BEEF-vdW on rev-vdW-DF2 geometries gives an ordered monolayer of the carboxylic acid C19H38O2 (R-COOH → RCOO* + ½ H2, R = octadecyl) on (110) face of bare tantalum (4.35 molecules per nm², 1 per cell) (remark: not checked against measurements; a carboxylate has bent over, and binds through its carbon too) a per-molecule reaction energy ΔEr (from the uncoated surface and gaseous reactant, ΔEr < 0 favorable) of -4.09 eV.
PBEsol ΔSCF on r²SCAN+rVV10 geometries predicts that a C atom (in C8H8O2Ru; bonded to 2 H and 2 C; one of 2 alike) of reacted tricarbonyl(1,3-cyclohexadiene)ruthenium (split into C8H8O2Ru (on Mo and O) and CO (on Mo)) on Mo(110)-(2×1)-O (θ = 1/2, 3-fold hollow sites) (coverage 0.89 per nm²) (remark: not checked against measurements; other products may be lower) has a core-level C 1s binding-energy shift (relative to C bonded to 2 H and 2 C in gaseous Ru(chd)(CO)3, after adding the adsorbate-free surface's work function) of -1.13 eV.
B2GP-PLYP-D3(BJ)//ωB97X-D3(BJ) predicts that the gas-phase dissociative ionization e⁻ + SnH2(vinyl) → SnH(vinyl) + H⁺ + 2 e⁻ (remark: not checked against measurements) has a thermodynamic threshold (T = 0 K) of 15.38 eV.
HSE06 at r²SCAN's lattice predicts that a B-for-Si substitution adjacent to a Si vacancy in zinc-blende Si0.5Ge0.5 in F-43m (an ordered alloy, charge -1, Cs symmetry, local vibrational mode: the 2nd highest of 3) (remark: another spin is lower in r2SCAN) has a harmonic vibrational frequency (64-site supercell, single k-point) of 565 cm-1.
TASK on r²SCAN geometries gives GaAs (space group F-43m) doped with Sn to 1.4×10²¹ cm⁻³ (6.25% substitution of Ga) (periodic array of neutral dopants, at the undoped r2SCAN lattice, no spin-orbit coupling) (remark: not checked against measurements) an impurity potential seen by electrons 0.41 eV from EC at a crystal momentum transfer of 1.11 Å⁻¹ (rms matrix element × V_cell) of 66 eV Å³.
r²SCAN with semicore states predicts that an O atom (bonded to 1 In and 3 Zn at 1.91 to 2.30 Å) in melt-quenched amorphous InGaZnO4 (quench rate 270 K/ps) (defect-free, quenched sample 4) (remark: such values missed their lab check; a learned potential made the glass) has a ¹⁷O QCC (C_Q) of 3.51 MHz.
PBEsol on r²SCAN+rVV10 geometries gives a free-standing (001) film of 6 cation layers cut from polar orthorhombic (Pca21) HfO2 (polar axis c, 1×2 cell, with 2 × (OH⁻ added on the positive face and H⁺ added on the negative face), doped with 1 La for Hf and 1 interstitial H per 52 Å² cell, dopants in the outermost cation layer at the polarization's negative face) (remark: not checked against measurements; sensitive to the arrangement of H) a doping-induced change in the vacuum level difference (positive polar surface minus negative polar surface) of 0.45 eV.
ωB97M-V//r²SCAN+rVV10 gives B2H6 on hydroxylated bixbyite Y2O3(111) with 3.1 bridging OH per nm² (coverage 0.52 per nm², intact) (remark: not checked against measurements; at best metastable, as a reacted form is lower in r2SCAN+rVV10) an electronic adsorption energy ΔE_ads, exothermic negative of -0.53 eV.
transition-state theory on HSE06-D3(BJ)//r²SCAN+rVV10 gives the reaction O-H* + SiMe2(nBu)(NMe2) → O-SiMe2(nBu)* + HNMe2 (SiMe2(nBu)(NMe2) = butyl(dimethylamino)dimethylsilane) on amorphous SiO2 with 4.1 OH/nm² (1.45 nm² cell, gas at 10 Pa) (remark: r2SCAN+rVV10 missed its lab check on sticking probabilities; one patch of a glass that a learned potential made; the slab has a lower form; with estimated vibrations) a log10 of the site-normalized net reaction rate in s⁻¹ at 150 °C, with competing channels neglected of 2.2, a log10 of the site-normalized net reaction rate in s⁻¹ at 250 °C, with competing channels neglected of 1.1, a log10 of the site-normalized net reaction rate in s⁻¹ at 350 °C, with competing channels neglected of 0.4 and a log10 of the site-normalized net reaction rate in s⁻¹ at 450 °C, with competing channels neglected of -0.2.
harmonic transition-state theory on optB88-vdW//rev-vdW-DF2 gives the reaction Me-amd* + HI* → HMe-amd* + I* on Cu(111) (HMe-amd: N,N'-dimethylacetamidine, Me-amd: N,N'-dimethylacetamidinate) (remark: the same calculation in rev-vdW-DF2 missed its lab check on barriers; probably too high; no saddle, as the path falls straight to the products) a log10 of the forward rate constant in site⁻¹ s⁻¹ at 200 °C and unit coverages of 13.0, a log10 of the forward rate constant in site⁻¹ s⁻¹ at 300 °C and unit coverages of 13.1, a log10 of the forward rate constant in site⁻¹ s⁻¹ at 400 °C and unit coverages of 13.1 and a 300 °C reverse rate constant per site at unit coverages, log10(k/s⁻¹) of 1.3.
HSE06 on r²SCAN+rVV10 geometries gives I41/amd TiO2 (anatase) as a freestanding (112) slab 6 cation layers thick (bare) (remark: this method missed its lab check; the k-mesh can miss a band edge) an ionisation energy from the bulk band edge (mean of both faces) of 8.95 eV.
harmonic transition-state theory on RPBE//rev-vdW-DF2 predicts that C2H2_ad → 2 CH_ad on Ru(0001) has a log10 of the forward rate constant in s⁻¹ at 200 °C of 4.8, a log10 of the forward rate constant in s⁻¹ at 300 °C of 6.3, a log10 of the forward rate constant in s⁻¹ at 400 °C of 7.3, a 300 °C reverse rate constant per site at unit coverages, log10(k/s⁻¹) of 2.5 and a reactive sticking coefficient at 300 °C (log10) of 0.0.
ωB97M-V//ωB97X-D3(BJ) gives gaseous Nb(NtBu)Cl2 (name: (tert-butylimido)dichloroniobium) (remark: a ground state's spin is unsure) a Nb 4d character of the added electron's orbital in the geometry-optimised anion of 84 %, a Cl 3p character of the added electron's orbital in the geometry-optimised anion of 12 %, a proportion of the additional electron's orbital in the relaxed negative ion not described by the free atoms' occupied shells of 4 % and a √⟨r²⟩ of the excess-electron orbital at the anion's equilibrium structure of 1.4 Å.
r²SCAN+rVV10//rev-vdW-DF2 gives CH2CCCHCHC(a) → CHCCCHCHC(a) + H(a) on the Ir(211) facet (remark: the same calculation in rev-vdW-DF2 missed its lab check) a forward activation barrier from the adsorbed reactant of 0.78 eV.
HSE06 hybrid DFT gives NbNiTe5 in Cmcm (r2SCAN structure, axes a < b < c) (remark: without dispersion, so weakly bound layers or chains may lie too far apart) a Sharvin conductance per unit area through the (111) plane of 0.270 ×10¹⁵ S/m².
PBE0-D3(BJ)//ωB97X-D3(BJ) gives gaseous Nb(NtBu)F⁻ (quartet, anion of: (tert-butylimido)fluoroniobium) (remark: the doublet is spin-contaminated, so the true gap may differ much; a ground state's spin is unsure) an electronic energy difference E(doublet) − E(quartet) of 0.27 eV.
ωB97M-V//PBE0-D3(BJ) gives the gas-phase reaction Ge(iPr)4 → GeH(iPr)3 + propene (remark: not checked against measurements) a one-step enthalpy of the transition state relative to the reactants at 298 K of 380.4 kJ mol⁻¹, a single-step Gibbs free energy barrier at 298 K and 1 bar of 376 kJ mol⁻¹, a single-step Gibbs free energy barrier at 500 K and 1 bar of 372 kJ mol⁻¹ and a single-step Gibbs free energy barrier at 700 K and 1 bar of 368 kJ mol⁻¹.
LAK on r²SCAN geometries predicts that an O atom (bonded to 1 In, 1 Ga and 2 Zn; 3.51 Å from the defect) at interstitial H (charge +1; as a hydroxyl; nearest metals Zn at 2.4 Å, Zn at 2.6 Å, Zn at 2.9 Å, In at 2.9 Å and In at 3.4 Å) in amorphous In-Ga-Zn-O (In:Ga:Zn = 1:1:2) (remark: such values missed their lab check; a learned potential made the glass) has a ¹⁷O QCC (C_Q) of 2.54 MHz.
r²SCAN-D4//ωB97X-D3(BJ) predicts that gas-phase HfCl2⁺ production via e⁻ + HfCl2(NH3) → HfCl2⁺ + NH3 + 2e⁻ (remark: not checked against measurements) has a thermodynamic threshold (T = 0 K) of 8.28 eV.
r2SCAN meta-GGA gives the nitrogen-on-oxygen substitutional defect in amorphous indium-gallium-zinc oxide (In:Ga:Zn molar ratio of 1:2:1) (charge +1, as N bonded to an O, with O bonded to In at 2.08 Å, Ga at 2.34 Å, and N bonded to Ga at 1.93 Å, Zn at 1.98 Å, Zn at 1.99 Å) (remark: a learned potential made the glass) an O-N bond length of 1.513 Å, a maximum harmonic wavenumber ν̃_max of the defect atoms, host held fixed of 812 cm-1, a Bader charge q_Bader of that O of -0.88 e and a Bader charge q_Bader of that N of -0.90 e.
ωB97X-D3(BJ) gives the transition structure for the gas-phase conversion of HfCl4 and SiF(OSiH3)3 into HfCl3F and SiCl(OSiH3)3 (singlet path; second reactant: a molecular model of a fluoride; surface modeled: silica) (remark: another of the model's groups binds in the highest saddle, which may lie too low) an imag. freq. (abs. value) of 94 cm-1, a r_Hf–O (extra reactant–reactant bond) of 2.28 Å, a MBO(Hf–O) for the additional bond between reactants 1 and 2 of 0.33 and a net Hirshfeld charge on the first reactant moiety of -0.04 e.
r²SCAN+rVV10 gives monoclinic (P21/c) ZrO2 (clamped to the polar phase's (001) plane at -1% biaxial strain, in its own lowest orientation) an average Bader charge of Zr of 2.68 e and an average Bader charge of O of -1.34 e.
r²SCAN+rVV10 gives a shorted capacitor of polar (Pca21) Hf0.5Zr0.5O2 (001) between Si-ended WSi2(001) electrodes (8 cation planes thick, ordered alloy, tetragonal WSi2 strained to fit the film, abrupt single-domain model, polarization counted from cubic fluorite) (remark: not checked against measurements) a ratio of the out-of-plane polarization in the middle of the film to that of the bulk of 115 %.
vdW-DF2 gives RuCp2 adsorbed on bare TiN(100) (coverage 0.86 per nm², intact) (remark: the same calculation in r2SCAN+rVV10 missed its lab check) an electronic adsorption energy ΔE_ads, exothermic negative of -0.50 eV.